In2AlGaO6 (R3) | DFT-LDA (remark: doubtful: it includes the strain energy of another functional's geometry) | energy of mixing from InAlO3 and InGaO3 in the R32 structure -1.180 meV/atom